Compound & Space group & System & Method & Remark & Result & experiment \\
\hline
α-cristobalite SiO2(101) with 4.9 single silanols per nm² & - & etch step (*O)SiF2(CH3) + HF(g) → *OH + SiF3(CH3)(g) (HF breaking the last Si-O back bond), 1.63 nm² cell & r2SCAN+rVV10 & - & Si-F distance at the transition state (a bond that the reaction forms) 1.89 Å; O-H distance at the transition state (a bond that the reaction forms) 1.14 Å; fluorine–hydrogen separation in the transition state for the bond that breaks 1.23 angstrom; silicon–oxygen separation in the transition state for the bond that breaks 1.76 angstrom; lower bound on the wavenumber of the unstable (imaginary) mode at the TS 652 1/cm & - \\
ordered Hf$_{0.5}$Zr$_{0.5}$O$_2$ & #7 & pair made of a C-for-O substitution and H in an interstitial position, O site, 1 Hf + 2 Zr neighbours at a mean 2.11 Å, net moment 0 μB at charge +3 and 1 μB at charge +2, metastable form at charge +2 & DD-r2SCAN & it has rearranged away from the named sites; one charge is never the lowest (negative U) & (3+/2+) charge transition level above the VBM 3.34 eV; (3+/2+) charge transition level below the CBM 2.99 eV & - \\
argutite (germanium oxide) & - & Tc-for-Ge substitution, charge-state-specific ground-state geometry & HSE06 hybrid DFT & the supercell may bias an open shell's anisotropy; not checked against measurements & formation energy relative to the unstrained crystal at -1.5% hydrostatic volume strain, defect charge 0 132 meV; formation energy relative to the unstrained crystal at +1.5% hydrostatic volume strain, defect charge 0 -123 meV; ΔE$_{form}$ (-2% biaxial strain, (001) plane, q = 0) 177 meV; ΔE$_{form}$ (+2% biaxial strain, (001) plane, q = 0) -106 meV; strain-induced shift in formation energy for charge state q = 0, uniaxial stress along [100], ε = -1% 18 meV; strain-induced shift in formation energy for charge state q = 0, uniaxial stress along [100], ε = +1% -20 meV & - \\
A-type lanthanum(III) oxide & - & pair made of a Sr-for-La substitution and the O vacancy, charge -1, on the O site with 6 La at 2.73 Å, atom: O with 3 La at 2.33 to 2.40 Å and 1 Sr at 2.45 Å, 2.4 Å from the defect & r2SCAN meta-GGA & leaves out electrons in basins with no nucleus & QTAIM atomic charge of O in the ground state -1.39 e; O Bader charge variation ΔQ with respect to the perfect lattice -0.03 e & - \\
hydrogen interstitial (H_i) in amorphous Sn-Zn oxide with Sn:Zn = 1:2 & - & simulation cell of 154 atoms, sample ID 5, Fermi level at the conduction band bottom, energies vs. ½H$_2$ & HSE06 (relaxed in HSE06) & a learned potential made the glass; not checked against measurements & ΔE$_f$ of the most stable configuration among the sites, q = +1 -1.00 eV; formation energy E$_f$ at the most favorable site for charge -1, with the -1 state restricted to the hydride 0.40 eV & - \\
gaseous Hf(OMe)3(SMe2) & - & name: (dimethyl sulfide)trimethoxohafnium & ωB97M-V//ωB97X-D3(BJ) & not checked against measurements & adiabatic ionisation potential (AIP) 4.13 eV & - \\
rearranged form of amorphous HfO2 with F, then modified (O replaced by 2 F: 0.8 per nm²) & - & recoil ejection of HfF from the surface, HfF launched outward along the surface normal with 16.41 eV, all its atoms moving at one velocity, 2 Hf-O and 5 Hf-F surface bonds, Hf 1.77 Å below the highest atom, 1.19 nm² cell at 0 K, single run & r2SCAN molecular dynamics & may be off, as the trajectory didn't conserve energy well; a learned potential made the glass & potential energy change ΔV at 14.38 fs along the trajectory 1.56 eV; potential energy change ΔV at 26.65 fs along the trajectory 3.43 eV; potential energy change ΔV at 42.41 fs along the trajectory 5.06 eV; potential energy change ΔV at 62.38 fs along the trajectory 6.15 eV; potential energy change ΔV at 84.28 fs along the trajectory 6.57 eV; potential energy change ΔV at 110.31 fs along the trajectory 8.32 eV & - \\
amorphous InGaZnO4 with 6.9 OH per nm² & - & band of the symmetric Si-O stretch of O bonded to Ga and Si (mixed with the bend of OH bonded to Ga and In; Ga-O stretch of O bonded to Ga and Si; one mode per cell) at the reacting site after the step O-H* + O-SiH3* → (O)2SiH2* + H2 (earlier: SiH3(NiPr2) binds at O-H and loses NiPr2 as HNiPr2), 1.2 nm² cell & DFT (PBEsol) & one small patch, and a learned potential made the glass; the product may have lower forms & mean internuclear distance r of the bonds taking part in the stretch 1.639 angstrom & - \\
CH$_3$C(CH$_2$)OH* on Ir(100) & - & - & r2SCAN+rVV10//rev-vdW-DF2 & the same calculation in rev-vdW-DF2 missed its lab check on binding energies & adsorption free energy in the harmonic approximation at 200 °C and 10 Pa -0.76 eV; adsorption free energy in the harmonic approximation at 300 °C and 10 Pa -0.48 eV; adsorption free energy in the harmonic approximation at 400 °C and 10 Pa -0.20 eV & - \\
bare AlN(10$\bar{1}$0) surface & - & surface Al atom (bonded to 3 N, and to Cl of the adsorbate; level with the adsorbate-free surface's top heavy atom) beside reacted SiHCl3 (split into Cl2HSi (on Al and N) and Cl (on Al)), adsorbate coverage of 1.08 per nm² & r2SCAN ΔSCF on r2SCAN+rVV10 geometries & its lab check passed, but had no case like this; its calibration, in a metal, may not carry over; other products may be lower & BE(Al 2p3/2) relative to E$_{vac}$ of the surface prior to adsorption (single-line experimental calibration) 78.77 eV & - \\
interstitial H atom close to the interface between SiO$_2$ and Si(001) (model no. 2) & - & Δz = 0.1 Å into Si from interface 1, 2 Si bonded in the +1 state, 1 Si in the -1 state & HSE06 hybrid DFT & one site in one model; its rebonding leaves an atom further out short of a bond & net spin polarization N↑ − N↓ in charge state 0 1 μ_B; d$_{min}$ of the H atom (bond to Si, q = 0) 1.506 angstrom; intrinsic atomic orbital (IAO) partial charge of H in charge state 0 -0.14 e; maximum on-site spin moment from Hirshfeld partitioning, on Si, charge state 0 0.52 μ_B & - \\
Al-terminated NiAl(100) slab with one Sb atom substituted for Al in its uppermost atomic plane & - & - & BEEF-vdW on rescaled rev-vdW-DF2 geometries & the same calculation in rev-vdW-DF2 missed its lab check on pure metals; run without spin, though it may be magnetic; metastable, as the impurity lies lower away from the site & segregation energy relative to the equivalent site 5.7 Å below the surface (negative if this site is favored) -2.44 eV & - \\
fluorinated wurtzite ZnO(10-10), with 11.9 F per nm² & - & ligand transfer F* + SiH4 → H* + SiH3F, which hands H to a top Zn atom (originally bonded to 4 F and 1 O), 1.34 nm² cell & r2SCAN+rVV10 & not checked against measurements; the surface is metastable, as it has a lower form & E$_{ads}$ before reaction (negative = bound) -0.36 eV; overall reaction energy, separated reactants to separated products 0.22 eV; energy of the adsorbed product state with respect to the separated reactants -0.53 eV; E$_{des}$ of the gaseous product 0.75 eV; net reaction energy including product desorption, relative to the separated reactants, for the lowest-energy surface form found -0.06 eV & - \\
CuAu-I ordered In$_{0.5}$Ga$_{0.5}$As & #115 & Cu-for-Ga substitution, spin state with total moment 1 μB for defect charge -1 and 0 μB for defect charge -2 & r2SCAN meta-GGA & one charge would lose its carrier to a band; such values missed their lab check & Franck–Condon shift d$_{FC}$ in charge state -1, from the geometry of charge state -2 0.07 eV; Huang–Rhys factor in charge state -1, starting from the geometry of charge state -2 5.1; effective phonon energy ħΩ in charge state -1, along the -1/-2 configuration coordinate 11 meV; Franck–Condon shift d$_{FC}$ in charge state -2, from the geometry of charge state -1 0.07 eV; Huang–Rhys factor in charge state -2, starting from the geometry of charge state -1 5.4; effective phonon energy ħΩ in charge state -2, along the -1/-2 configuration coordinate 11 meV & - \\
amorphous phase of In-Ga-Zn-O with 2:3:1 cation stoichiometry & - & O atom (bonded to 3 In; 2.75 Å from the defect) at interstitial H (charge -1; as H on metal; nearest metals Zn at 1.7 Å, Zn at 2.0 Å, In at 2.4 Å, In at 2.8 Å and Ga at 3.6 Å) & LAK on r2SCAN geometries & such values missed their lab check; a learned potential made the glass; usually not the lowest form at this charge; includes a lasting rearrangement of the glass & ¹⁷O quadrupolar coupling constant C_Q 4.71 MHz & - \\
W (wolfram) & #229 & (901) face, vicinal to (100), no surface reconstruction & LDA on rescaled PBEsol geometries & not checked against measurements & vacuum work function 4.39 eV & W (Im-3m): work function 4.38 eV (contact potential) \\
GaSe-type Ga$_2$SeTe bilayer in AbbA BccB stacking with the layers facing each other through their Te planes, each layer Te-Ga-Ga-Se from the interface outward & - & stacking listed bottom to top, anions in uppercase & optB86b-vdW & not checked against measurements; sensitive to the choice of valence shells & vdW gap d$_{vdW}$ (atomic plane to atomic plane) 3.463 angstrom & - \\
hydroxylated bixbyite In$_2$O$_3$(111) with 3.4 bridging OH/nm² & - & reaction OH* + MeOH → OMe* + H2O (surface group's replacement), A = 1.78 nm² per surface cell & r2SCAN+rVV10 & not checked against measurements; the barrier may be largely the molecule's release from another site & E$_a$ from the adsorbed state 0.48 eV; transition-state energy relative to the separated reactants -0.73 eV; reverse barrier from an intermediate 0.27 eV; ΔE‡_overall, largest rise from any state to a subsequent one, desorption step included 1.16 eV & - \\
gaseous BMe2(NMe2) & - & name: (dimethylamino)dimethylborane & binary-encounter-Bethe (BEB) theory on G0W0 levels//ωB97X-D3(BJ) & not checked against measurements & total electron-impact ionization cross section at 10 eV 0.0890 Å²; total electron-impact ionization cross section at 12 eV 0.493 Å²; total electron-impact ionization cross section at 15 eV 1.99 Å²; total electron-impact ionization cross section at 20 eV 5.89 Å²; total electron-impact ionization cross section at 30 eV 11.5 Å²; total electron-impact ionization cross section at 50 eV 16.1 Å² & - \\
a-InZnO (In:Zn = 1:5) & - & O atom (bonded to 4 Zn; 2.78 Å from the defect) at an O vacancy (charge 0; the missing O was bonded to 1 In and 3 Zn; nearest metals Zn at 1.6 Å, Zn at 2.1 Å, Zn at 2.3 Å, In at 2.6 Å and Zn at 3.3 Å) & HSE06 on r2SCAN geometries & such values missed their lab check; a learned potential made the glass & ¹⁷O quadrupolar coupling constant C_Q 2.19 MHz & - \\
second intermediate in the aqueous cleavage of the Hf-O bond of Hf(OH)3-OY(OH)2(H2O) (a cluster model of doped or mixed HfO2) by H2O2 (keeping its O-O bond) & - & 3 further explicit waters, etchant at 1 mol/L, a path on which the metal first binds the new group; at this point: with the bond whole and a new group other than water on the metal & B3LYP-D4/C-PCM & - & r(Hf–O_leaving) 2.170 angstrom & - \\
rock-salt magnesia & - & Pd-for-Mg substitution, spin state with total moment 0 μB for defect charge +2 and 1 μB for defect charge +1 & DD-r2SCAN & - & (2+/+) charge transition level above the VBM 2.51 eV; (2+/+) charge transition level below the CBM 6.12 eV & - \\
V_Al–H complex near the a-Al$_2$O$_3$/a-InGaZnO$_4$ interface & - & at a depth of 1.8 Å in amorphous Al$_2$O$_3$ from interface 1 & TASK & one site in one model; a metastable level in HSE06; the glass itself may hold the carrier; the passivant doesn't stay bonded at the defect; its depth differs with its charge; the same calculation in HSE06 missed its lab check & trap energy E$_T$ − E$_V$ for the 0/-1 transition, with respect to the a-InGaZnO$_4$ valence band 0.32 eV & - \\
a-GaZnO (Ga:Zn = 2:1) & - & O atom (neighbours Ga at 1.81 Å (which has 4 O), Ga at 1.87 Å (4 O), Ga at 1.95 Å (5 O); 3.78 Å from the defect) at an O vacancy holding one H (charge -1; as H on metal; the missing O was bonded to 2 Ga and 1 Zn; nearest metals Zn at 1.8 Å, Ga at 1.8 Å, Ga at 2.4 Å, Ga at 3.0 Å and Ga at 3.2 Å) & HSE06 on r2SCAN geometries & such values missed their lab check; a learned potential made the glass; it may ionize in a larger cell; metals trap two of the electrons & ¹⁷O quadrupolar coupling constant C_Q 4.75 MHz; quadrupole asymmetry parameter η 0.69 & - \\